Calculated properties

Task: estimate the rev-vdW-DF2 on r2SCAN+rVV10 geometries result for one Ar atom in amorphous SiO2 of low density (at one cell's lowest site, centred 3.39 Å from the nearest atom of the undisturbed glass, closest contact Ar to O 3.40 Å) (remark: not checked against measurements; the glass is a bond-switching model).
Answer: solution energy (from the free gas, negative if bound) -0.21 eV